Calculated properties

crystal	symmetry	theory	remark	formation enthalpy [eV atom⁻¹]
tetragonal Ti3WPt2	P4/mmm, #123	DFT-PBEsol	-	-0.64
V6AlGa	Pm-3	DFT-r2SCAN	-	-0.20
β-CuCNS	P6_3mc, #186	DFT-PBEsol	-	0.16
hexagonal Mg6AgGa2	P-62m, #189	MS-B86bl	-	-0.17
ScBiO4	P2/c	DFT-PBEsol	-	-2.02
In4GaPAs4	Imm2	DFT-PBEsol	-	-0.21
Na2HgTe	Fm-3m	MS2	doubtful: it includes the strain energy of another functional's geometry	-0.63
monoclinic CaAg2SiSTe3	Cm, #8	DFT-PBEsol	-	-0.49
rhombohedral WB2	R-3m, #166	RPA@r²SCAN	-	-0.32
tetragonal TaCu2Zn3	P4/mmm, #123	DFT-HSE06	doubtful: it includes the strain energy of another functional's geometry	-0.07
tetragonal Nb4N3	-	DFT-PBEsol	-	-1.17
tetragonal Pt2CuZn	I4/mmm, #139	r²SCAN+SOC	-	-0.39